DFT results

## TaNb2Se6H3 (Cm)
r2SCAN+D3(BJ)+SOC results
formation enthalpy: -0.87 eV per atom

## SrLa3Zn2 (P4/mmm)
PET-OMAD-S (machine-learned potential) results
formation enthalpy: -0.22 eV per atom

## TaWCN (Pmm2)
HSE06 hybrid DFT results
remark: doubtful: it includes the strain energy of another functional's geometry
formation enthalpy: -0.72 eV per atom

## Sr₂Ca₂Zn₂P₂BiSb (Cm, monoclinic)
r2SCAN meta-GGA results
formation enthalpy: -1.02 eV per atom

## MgPbHg₂S₄ (I4̄2m, tetragonal)
WC results
remark: doubtful: it includes the strain energy of another functional's geometry
formation enthalpy: -0.50 eV per atom

## Ti₃CO₈ (P1, triclinic)
MS-PBEl results
remark: doubtful: it includes the strain energy of another functional's geometry
formation enthalpy: -2.41 eV per atom

## RuRh2Pt (I4/mmm)
r2SCAN+SOC results
formation enthalpy: -0.01 eV per atom

## ordered Hg₀.₅Cd₀.₅Se₀.₇₅Te₀.₂₅ (Pm, monoclinic)
HSE06 hybrid DFT results
formation enthalpy: -0.49 eV per atom

## TiMnIr₈ (P4/m, tetragonal)
DFT (PBEsol) results
formation enthalpy: -0.29 eV per atom

## Ti₄InN₂S (P6̄m2, hexagonal)
MS0 results
formation enthalpy: -1.38 eV per atom

## Pb3ZnSe4 (I-42m)
r2SCAN+rVV10+SOC results
formation enthalpy: -0.37 eV per atom

## ScSbS₂F₂ (Pmn2₁, orthorhombic)
optB88-vdW results
formation enthalpy: -2.32 eV per atom

## ordered Rb₀.₇₅K₀.₂₅H (Cmmm, orthorhombic)
r2SCAN+D3(BJ) results
formation enthalpy: -0.30 eV per atom

## CoZnSi (P21/m)
DFT (PBEsol) results
formation enthalpy: -0.30 eV per atom

## Mo₄Cu₃Pt (Fmm2, orthorhombic)
r2SCAN meta-GGA results
formation enthalpy: 0.10 eV per atom

## Ba₃W₂O₉ (R3̄m, rhombohedral)
SOGGA11 results
remark: doubtful: it includes the strain energy of another functional's geometry
formation enthalpy: -2.28 eV per atom